Simulation summary

crystal & case & theory & remark & result \\
\hline
a-SiO$_{2}$ with an OH site density of 4.1 sites/nm² & reaction O-[C3H9Si]* + Cu(dmap)2 → O-Cu(dmap)* + [C3H9Si]dmap (Cu(dmap)2 = bis(1-dimethylamino-2-propoxo)copper) at a full inhibitor layer of (dimethylamino)trimethylsilane (bound by SiMe3(NMe2) + H* → SiC3H9* + C2H7N; 2.8 per nm²), lateral cell area: 1.45 nm² & optB88-vdW//r²SCAN+rVV10 & not checked against measurements; an unconfirmed saddle; crowded by its periodic images; one patch of a glass that a learned potential made; the slab has a lower form & energy barrier with respect to the adsorbed state 2.43 eV \\
a-MoO$_{3}$ surface (4.1 OH nm⁻²) representing the native oxide of molybdenum & reaction Mo(C6H6)2 → C12H11Mo* + H* (by C-H scission, and then H2O leaves to the gas, taking the surface's OH with it), lateral cell area: 1.46 nm² & r²SCAN+rVV10 & this method missed its lab check on barriers; a higher saddle may lie on the way; a lower path may exist; a structure isn't fully relaxed; its electronic state is in doubt; one patch of a glass that a learned potential made; other bonds change too; the path was followed in a higher electronic state & energy barrier with respect to the adsorbed state 1.05 eV; transition-state energy relative to the separated reactants -1.42 eV \\